Task: estimate the PBEsol result for interstitial H (Hᵢ) in magnesia (charge state -1).
Answer: d_H–Mg (4 nearest Mg) 1.77 Å, stretching force constant between hydrogen and each of its 4 nearest magnesium atoms 4.5 eV/Å², d_H–O (4 nearest O) 2.08 Å and stretching force constant between hydrogen and each of its 4 nearest oxygen atoms 4.6 eV/Å²